{"compound": "MgLaPd2Al", "space_group": "I-4m2, tetragonal", "method": "HSE06", "formation energy [eV/atom]": -0.85}
{"compound": "Tl3NbO4", "space_group": "Imm2, orthorhombic", "method": "LDA", "formation energy [eV/atom]": -1.83}
{"compound": "TaW2MoAs4", "space_group": "Pmm2, orthorhombic", "method": "optB88-vdW", "formation energy [eV/atom]": -0.07}
{"compound": "ZrSn6", "space_group": "Fm-3m, cubic", "method": "rSCAN", "remark": "doubtful: it includes the strain energy of another functional's geometry", "formation energy [eV/atom]": 0.03}
{"compound": "NbCu3", "space_group": "P63/mmc", "method": "PET-OMat-S (machine-learned potential)", "formation energy [eV/atom]": 0.17}
{"compound": "Sn5Ge4Si", "space_group": "Imm2", "method": "HSE06", "formation energy [eV/atom]": 0.08}
{"compound": "LaAgO", "space_group": "P4/nmm", "method": "PBEsol", "formation energy [eV/atom]": -1.98}
{"compound": "Al5N4Sb", "space_group": "R3m", "method": "PET-MAD-S 1.6 (machine-learned potential)", "formation energy [eV/atom]": -1.17}
{"compound": "TiAgAl", "space_group": "P63/mmc, hexagonal", "method": "LDA", "remark": "doubtful: it includes the strain energy of another functional's geometry", "formation energy [eV/atom]": -0.21}
{"compound": "arsenic oxychloride", "space_group": "P4/nmm, tetragonal", "method": "SCAN+rVV10", "formation energy [eV/atom]": -0.94}
{"compound": "IrPt7", "space_group": "Fm-3m, cubic", "method": "PET-MAD-S 1.6 (machine-learned potential)", "formation energy [eV/atom]": 0.04}
{"compound": "HfTiSe2Te2", "space_group": "P3m1", "method": "rVV10", "formation energy [eV/atom]": -0.93}
{"compound": "CaYPt2", "space_group": "Amm2, orthorhombic", "method": "SCAN+rVV10", "remark": "doubtful: it includes the strain energy of another functional's geometry", "formation energy [eV/atom]": -1.23}
{"compound": "Ca2MgS3", "space_group": "Cc, monoclinic", "method": "MACE-MPA-0 (machine-learned potential)", "formation energy [eV/atom]": -1.72}
{"compound": "Ti3Ru", "space_group": "Fm-3m, cubic", "method": "PBEsol", "formation energy [eV/atom]": -0.29}
{"compound": "CaCdSi", "space_group": "P63/mmc, hexagonal", "method": "PET-OMat-S (machine-learned potential)", "formation energy [eV/atom]": -0.33}